Formula; Space group; Case; Theory; Remark; Result
NbPd₄; I4/m; under biaxial strain of -1.5% in the (001) plane; r²SCAN; -; strain along the (001) plane normal 2.033 %
In₂Ga₄NP₄As; P1; -; r²SCAN+D3(BJ)+SOC; -; "direction-averaged hole mass mh (harmonic mean) 0.231 m₀; In₆NP₄As–Ga₆NP₄As mixing energy (R3 endmembers as reference) -7.168 meV per atom"
C₂H₂O₄; P2₁/c; P = 1 GPa; HSE06+D3(BJ); -; calculated Eg^dir 5.265 eV
TaNb; Cmmm; -; r²SCAN; without LO-TO splitting; highest optical phonon frequency at Γ 169 cm^-1